Simulation summary

[DFT-HSE06] Nb3WV2C6 (Pm), Mo(Nb) defect (site 3 of 3), 1 out of 6 (remark: doubtful: the cell isn't fully relaxed): density of states within about 0.4 eV of the Fermi level = 0.286 states/eV per atom
[DFT-r2SCAN] Rb2KOCl (Cmcm): volume = 29 Å³/atom